Task: estimate the r2SCAN+U result for Cs3KPu2Br9 [P-1].
Answer: band centre from the Fermi level (filled shells, Pu 5f) -1.42 eV, electrons per atom (filled shells, Br 4p) 5.5 and band centre from the Fermi level (filled shells, Br 4p) -4.38 eV

Q: What does r2SCAN+rVV10 give for Y2SnAs [#63]?
A: The band centre from the Fermi level (filled shells, As 4s) is -10.65 eV, the electrons per atom (filled shells, As 4p) is 4.0 and the band centre from the Fermi level (filled shells, As 4p) is -2.59 eV.

Q: What does r2SCAN+rVV10 give for AgCuScSe3 [Cmcm]?
A: The band centre from the Fermi level (filled shells, Se 4p) is -2.74 eV.

Task: estimate the r2SCAN+rVV10 result for SnMo6Te6 [#12].
Answer: band centre from the Fermi level (filled shells, Te 5s) -11.82 eV, electrons per atom (filled shells, Te 5p) 4.3 and band centre from the Fermi level (filled shells, Te 5p) -3.40 eV